Calculated properties

Formula & System & Functional & Remark & Result \\
\hline
hydrogenated amorphous silicon, with 10% H (modelled as H12Si108) & reaction Si-Si + NH3 → Si-NH2 + H-Si of one molecule with one Si-Si bond, at one 2.49 Å bond picked for a low transition state, with the attacked Si bonded to 4 Si, and the leaving Si to 4 Si at angles of 82°, 111° and 132° to the bond & r²SCAN+rVV10 & this method missed its lab check on reaction energies; a learned potential made the glass; some cells of the glass have a lower form & reaction Gibbs energy at 25 °C and 1 bar partial pressure of each gas -0.24 eV; reaction Gibbs energy at 400 °C and 1 bar partial pressure of each gas 0.35 eV; reaction Gibbs energy at 900 °C and 1 bar partial pressure of each gas 1.07 eV \\
organosilicate glass (SiCOH) with one methyl group to three Si (modelled as Si30C10O55H30) & reaction Si-O + HF → Si-F + H-O of one molecule with one Si-O bond, at one 1.62 Å bond picked as typical, with the attacked Si bonded to 4 O, and the leaving O to 2 Si at an angle of 132° to the bond & r²SCAN+rVV10 & this method missed its lab check on reaction energies; the glass is a bond-switching model & reaction Gibbs energy at 25 °C and 1 bar partial pressure of each gas 0.30 eV; reaction Gibbs energy at 400 °C and 1 bar partial pressure of each gas 0.84 eV; reaction Gibbs energy at 900 °C and 1 bar partial pressure of each gas 1.52 eV \\
amorphous LaAlO3 & reaction La-O + H2O → La-OH + H-O of one molecule with one La-O bond, at one 2.48 Å bond picked as typical, with the attacked La bonded to 8 O, and the leaving O to 4 La at angles of 94°, 98° and 147° to the bond & r²SCAN+rVV10 & this method missed its lab check on reaction energies; a learned potential made the glass; other bonds change too; the search is unsure in glasses with a metal; the attacked bond doesn't fully break & reaction Gibbs energy at 25 °C and 1 bar partial pressure of each gas 0.13 eV; reaction Gibbs energy at 400 °C and 1 bar partial pressure of each gas 0.78 eV; reaction Gibbs energy at 900 °C and 1 bar partial pressure of each gas 1.61 eV \\
a-Si2N2O & reaction Si-N + HBr → Si-Br + H-N of one molecule with one Si-N bond, attack at Si bearing 1 O and 3 N, one 1.78 Å bond chosen as representative, leaving N attached to 3 Si with its other bonds 123° and 123° from it & r²SCAN+rVV10 & this method missed its lab check on reaction energies; a learned potential made the glass; the molecule splits at another bond first; the attacked bond doesn't fully break & reaction Gibbs energy at 25 °C and 1 bar partial pressure of each gas 2.53 eV; reaction Gibbs energy at 400 °C and 1 bar partial pressure of each gas 3.14 eV; reaction Gibbs energy at 900 °C and 1 bar partial pressure of each gas 3.94 eV \\
amorphous silicon oxycarbide with 9% C and no H (modelled as Si42C10O64) & reaction Si-O + H2O → Si-OH + H-O of one molecule with one Si-O bond, at one 1.68 Å bond picked for a low transition state and for a low product, with the attacked Si bonded to 3 O and 1 C, and the leaving O to 2 Si at an angle of 125° to the bond & r²SCAN+rVV10 & this method missed its lab check on reaction energies; the glass is a bond-switching model & reaction Gibbs energy at 25 °C and 1 bar partial pressure of each gas -1.04 eV; reaction Gibbs energy at 400 °C and 1 bar partial pressure of each gas -0.42 eV; reaction Gibbs energy at 900 °C and 1 bar partial pressure of each gas 0.36 eV \\
a-Zr2Al2O7 & reaction Zr-O + H2O → Zr-OH + H-O of one molecule with one Zr-O bond, at a representative 2.38 Å Zr–O bond, with the attacked Zr coordinated by 7 O, and the leaving O by 1 Al and 3 Zr at 87°, 90° and 129° to that bond & r²SCAN+rVV10 & this method missed its lab check on reaction energies; a learned potential made the glass; other bonds change too; the search is unsure in glasses with a metal; the molecule splits at another bond first; the attacked bond doesn't fully break & reaction Gibbs energy at 25 °C and 1 bar partial pressure of each gas 1.95 eV; reaction Gibbs energy at 400 °C and 1 bar partial pressure of each gas 2.62 eV; reaction Gibbs energy at 900 °C and 1 bar partial pressure of each gas 3.48 eV \\
a-Ta2O5 & reaction Ta-O + HF → Ta-F + H-O of one molecule with one Ta-O bond, one scissile bond of 2.06 Å selected for a low-lying transition state, with 5 O around the target Ta and 2 Ta around the leaving O, whose other bond is at 139° to it & r²SCAN+rVV10 & this method missed its lab check on reaction energies; a learned potential made the glass; other bonds change too; the search is unsure in glasses with a metal; the attacked bond doesn't fully break & reaction Gibbs energy at 25 °C and 1 bar partial pressure of each gas -0.39 eV; reaction Gibbs energy at 400 °C and 1 bar partial pressure of each gas 0.18 eV; reaction Gibbs energy at 900 °C and 1 bar partial pressure of each gas 0.91 eV \\
P-doped silica glass (PSG, atomic P/Si = 1/8, Si32P4O74 supercell) & reaction P=O + HF → P(F)-OH of one molecule with one P=O bond, one typical site, bond length 1.45 Å, first shell of attacked P: O at 1.45, 1.57, 1.57, 1.58 Å, first shell of double-bonded O: 1 P & r²SCAN+rVV10 & this method missed its lab check on reaction energies; the glass is a bond-switching model & reaction Gibbs energy at 25 °C and 1 bar partial pressure of each gas 0.54 eV; reaction Gibbs energy at 400 °C and 1 bar partial pressure of each gas 1.13 eV; reaction Gibbs energy at 900 °C and 1 bar partial pressure of each gas 1.88 eV \\
a-La2Si2O7 & reaction La-O + HF → La-F + H-O of one molecule with one La-O bond, for one 2.38 Å bond chosen for a low-energy transition state, attacked La bonded to 6 O, leaving O bonded to 1 Si and 2 La at 105° and 138° to that bond & r²SCAN+rVV10 & this method missed its lab check on reaction energies; a learned potential made the glass; other bonds change too; the search is unsure in glasses with a metal; the molecule falls apart with no barrier; the attacked bond doesn't fully break & reaction Gibbs energy at 25 °C and 1 bar partial pressure of each gas -1.42 eV; reaction Gibbs energy at 400 °C and 1 bar partial pressure of each gas -0.87 eV; reaction Gibbs energy at 900 °C and 1 bar partial pressure of each gas -0.16 eV \\
hydrogenated amorphous silicon carbon nitride (SiCN:H) with 39 at.% H (model composition Si36N22C28H54) & reaction Si-N + H2O → Si-OH + H-N of one molecule with one Si-N bond, for one representative 1.72 Å Si–N bond, attacked Si coordinated by 4 N, leaving N by 3 Si, at 120° and 127° to the breaking bond & r²SCAN+rVV10 & this method missed its lab check on reaction energies; the glass is a bond-switching model; other bonds change too; the attacked bond doesn't fully break & reaction Gibbs energy at 25 °C and 1 bar partial pressure of each gas 1.55 eV; reaction Gibbs energy at 400 °C and 1 bar partial pressure of each gas 2.23 eV; reaction Gibbs energy at 900 °C and 1 bar partial pressure of each gas 3.10 eV \\
OSG (SiCOH) with two methyl groups per three Si atoms (modeled as Si27C18O45H54) & reaction Si-O + NH3 → Si-NH2 + H-O of one molecule with one Si-O bond, one representative site, d(Si–O) = 1.63 Å, ∠Si–O–Si = 148°, attacked Si bound to 3 O + 1 C, leaving O to 2 Si & r²SCAN+rVV10 & this method missed its lab check on reaction energies; the glass is a bond-switching model & reaction Gibbs energy at 25 °C and 1 bar partial pressure of each gas 1.08 eV; reaction Gibbs energy at 400 °C and 1 bar partial pressure of each gas 1.65 eV; reaction Gibbs energy at 900 °C and 1 bar partial pressure of each gas 2.36 eV \\
F-doped silicon oxide (SiOF) with 7 at.% F (amorphous Si36F8O68 model) & reaction Si-F + HBr → Si-Br + HF of one molecule with one Si-F bond, attack at a single representative 1.58 Å bond, on a four-coordinate Si with F at 1.58 Å and O at 1.60, 1.60 and 1.63 Å, departing F bound to 1 Si & r²SCAN+rVV10 & this method missed its lab check on reaction energies; the glass is a bond-switching model & reaction free energy (25 °C, 1 bar of each gas, by-product in the gas phase) 0.83 eV; reaction free energy (400 °C, 1 bar of each gas, by-product in the gas phase) 0.84 eV; reaction free energy (900 °C, 1 bar of each gas, by-product in the gas phase) 0.85 eV \\
amorphous MgSiO3 & reaction Si-O + HF → Si-F + H-O of one molecule with one Si-O bond, at one 1.59 Å bond picked for a low transition state, with the attacked Si bonded to 4 O, and the leaving O to 1 Si and 2 Mg at angles of 90° and 135° to the bond & r²SCAN+rVV10 & this method missed its lab check on reaction energies; a learned potential made the glass; other bonds change too; the search is unsure in glasses with a metal; the attacked bond doesn't fully break; counted from a lower form of the glass & reaction Gibbs energy at 25 °C and 1 bar partial pressure of each gas 0.11 eV; reaction Gibbs energy at 400 °C and 1 bar partial pressure of each gas 0.70 eV; reaction Gibbs energy at 900 °C and 1 bar partial pressure of each gas 1.47 eV \\
amorphous SiO2 containing one OH for every six silicon atoms (simulated as Si36O75H6) & reaction Si-OH + HCl → Si-Cl + H2O of one molecule with one Si-OH bond, at a representative 1.62 Å Si–O bond, with the attacked Si coordinated by 4 O, and the leaving O by 1 H and 1 Si at 115° to that bond & r²SCAN+rVV10 & this method missed its lab check on reaction energies; the glass is a bond-switching model & reaction free energy (25 °C, 1 bar of each gas, by-product in the gas phase) 0.34 eV; reaction free energy (400 °C, 1 bar of each gas, by-product in the gas phase) 0.31 eV; reaction free energy (900 °C, 1 bar of each gas, by-product in the gas phase) 0.28 eV \\
amorphous Y2Si2O7 & reaction Si-O + H2O → Si-OH + H-O of one molecule with one Si-O bond, at one 1.62 Å bond picked for a low transition state, with the attacked Si bonded to 4 O, and the leaving O to 1 Si and 2 Y at angles of 94° and 126° to the bond & r²SCAN+rVV10 & this method missed its lab check on reaction energies; a learned potential made the glass; other bonds change too; the search is unsure in glasses with a metal; the attacked bond doesn't fully break & reaction Gibbs energy at 25 °C and 1 bar partial pressure of each gas 0.72 eV; reaction Gibbs energy at 400 °C and 1 bar partial pressure of each gas 1.36 eV; reaction Gibbs energy at 900 °C and 1 bar partial pressure of each gas 2.19 eV \\
amorphous Si4O5N2 & reaction Si-N + H2O → Si-OH + H-N of one molecule with one Si-N bond, at one 1.84 Å bond picked for a low transition state and for a low product, with the attacked Si bonded to 3 O and 1 N, and the leaving N to 3 Si at angles of 110° and 142° to the bond & r²SCAN+rVV10 & this method missed its lab check on reaction energies; a learned potential made the glass & reaction Gibbs energy at 25 °C and 1 bar partial pressure of each gas -1.95 eV; reaction Gibbs energy at 400 °C and 1 bar partial pressure of each gas -1.30 eV; reaction Gibbs energy at 900 °C and 1 bar partial pressure of each gas -0.47 eV \\
amorphous SiC:H dielectric whose H atomic fraction is 42% (represented by Si40C44H60) & reaction Si-H + NH3 → Si-NH2 + H2 of one molecule with one Si-H bond, for one typical Si–H bond of length 1.49 Å, with Si bound to 2 H and 2 C and the departing H bound to 1 Si & r²SCAN+rVV10 & this method missed its lab check on reaction energies; the glass is a bond-switching model & reaction free energy (25 °C, 1 bar of each gas, by-product in the gas phase) -0.06 eV; reaction free energy (400 °C, 1 bar of each gas, by-product in the gas phase) 0.06 eV; reaction free energy (900 °C, 1 bar of each gas, by-product in the gas phase) 0.16 eV \\
a-InGaZnO4 & reaction Zn-O + HF → Zn-F + H-O of one molecule with one Zn-O bond, attack on Zn in one ZnO5 unit, breaking a representative 2.08 Å bond to O with 3 Zn and 1 In neighbors at 86°, 110° and 116° to that bond & r²SCAN+rVV10 & this method missed its lab check on reaction energies; a learned potential made the glass; other bonds change too; the search is unsure in glasses with a metal; the molecule falls apart with no barrier & reaction Gibbs energy at 25 °C and 1 bar partial pressure of each gas -0.01 eV; reaction Gibbs energy at 400 °C and 1 bar partial pressure of each gas 0.56 eV; reaction Gibbs energy at 900 °C and 1 bar partial pressure of each gas 1.28 eV \\
non-crystalline SiOₓ of composition x = 1.5 (Si44O66 cell) & reaction Si-O + H2O → Si-OH + H-O of one molecule with one Si-O bond, for one 1.64 Å bond between the attacked Si (bound to 3 O, 1 Si) and the leaving O (bound to 2 Si, bond angle 141°), selected for a low-energy transition state & r²SCAN+rVV10 & this method missed its lab check on reaction energies; the glass is a bond-switching model & reaction Gibbs energy at 25 °C and 1 bar partial pressure of each gas 0.39 eV; reaction Gibbs energy at 400 °C and 1 bar partial pressure of each gas 1.00 eV; reaction Gibbs energy at 900 °C and 1 bar partial pressure of each gas 1.77 eV \\
amorphous SiOCN with 11% H (modelled as Si40O40N18C10H14) & reaction Si-C + NH3 → Si-NH2 + H-C of one molecule with one Si-C bond, at one 1.89 Å bond picked for a low transition state, with the attacked Si bonded to 2 O, 1 N and 1 C, and the leaving C to 2 H and 2 Si at angles of 101°, 111° and 118° to the bond & r²SCAN+rVV10 & this method missed its lab check on reaction energies; the glass is a bond-switching model & reaction Gibbs energy at 25 °C and 1 bar partial pressure of each gas -0.47 eV; reaction Gibbs energy at 400 °C and 1 bar partial pressure of each gas 0.13 eV; reaction Gibbs energy at 900 °C and 1 bar partial pressure of each gas 0.89 eV \\
silicon-rich a-SiN:H ([H] = 13 at.%, cell composition Si52N56H16) & reaction Si-H + H2O → Si-OH + H2 of one molecule with one Si-H bond, at one 1.49 Å bond picked as typical, with the attacked Si bonded to 1 H, 1 N and 2 Si, and the leaving H to 1 Si & r²SCAN+rVV10 & this method missed its lab check on reaction energies; the glass is a bond-switching model & reaction free energy (25 °C, 1 bar of each gas, by-product in the gas phase) -1.00 eV; reaction free energy (400 °C, 1 bar of each gas, by-product in the gas phase) -0.85 eV; reaction free energy (900 °C, 1 bar of each gas, by-product in the gas phase) -0.68 eV \\
amorphous organosilicate dielectric (SiCOH) containing one -CH3 group per silicon atom (simulated as Si22C22O33H66) & reaction Si-O + H2O → Si-OH + H-O of one molecule with one Si-O bond, one representative site, d(Si–O) = 1.62 Å, ∠Si–O–Si = 168°, attacked Si bound to 3 O + 1 C, leaving O to 2 Si & r²SCAN+rVV10 & this method missed its lab check on reaction energies; the glass is a bond-switching model & reaction Gibbs energy at 25 °C and 1 bar partial pressure of each gas 0.37 eV; reaction Gibbs energy at 400 °C and 1 bar partial pressure of each gas 0.99 eV; reaction Gibbs energy at 900 °C and 1 bar partial pressure of each gas 1.78 eV \\
a-Hf2Si2O5N2 & reaction Hf-N + H2O → Hf-OH + H-N of one molecule with one Hf-N bond, for cleavage of one representative 2.08 Å bond between the attacked Hf, bound to 5 O and 2 N, and the leaving N, bridging 1 Si and 2 Hf at 106° and 122° to the bond & r²SCAN+rVV10 & this method missed its lab check on reaction energies; a learned potential made the glass; other bonds change too; the search is unsure in glasses with a metal; the attacked bond doesn't fully break & reaction Gibbs energy at 25 °C and 1 bar partial pressure of each gas 0.76 eV; reaction Gibbs energy at 400 °C and 1 bar partial pressure of each gas 1.43 eV; reaction Gibbs energy at 900 °C and 1 bar partial pressure of each gas 2.28 eV \\
BPSG (Si28B6P4O75 model, Si:B:P = 14:3:2) & reaction Si-O + NH3 → Si-NH2 + H-O of one molecule with one Si-O bond, r(Si–O) = 1.63 Å, θ(Si–O–P) = 151°, one bond selected for low ETS, attacked Si CN = 4 (O), leaving O CN = 1 (P) + 1 (Si) & r²SCAN+rVV10 & this method missed its lab check on reaction energies; the glass is a bond-switching model & reaction Gibbs energy at 25 °C and 1 bar partial pressure of each gas 0.46 eV; reaction Gibbs energy at 400 °C and 1 bar partial pressure of each gas 1.09 eV; reaction Gibbs energy at 900 °C and 1 bar partial pressure of each gas 1.88 eV \\